Computed values

Formula & Case & Method & Remark & Barrier to reaction from the molecule's energetically most favourable state beside the bond [eV] \\
\hline
a-Si:H with 10 at.% H (H$_{12}$Si$_{108}$ model) & reaction Si-H + H2 → Si-H + H2 of one molecule with one Si-H bond, for a typical Si–H bond of 1.5 Å, d(Si–H) = 1.50 Å and d(Si–Si) = 2.33, 2.35, 2.48 Å at the attacked Si, departing H coordinated to 1 Si & rev-vdW-DF2 on r2SCAN+rVV10 geometries & barely checked against measurements; a learned potential made the glass; other bonds change too; probably about 0.2 eV too low, to judge by coupled cluster on molecules & 2.19 \\